Calculated properties

B4Li3NO6 in R3, no. 146
functional: hybrid DFT (HSE06)
computed band gap: 8.76 eV

SSeZn2 in Pca2_1, no. 29
functional: hybrid DFT (HSE06)
computed least direct gap: 2.94 eV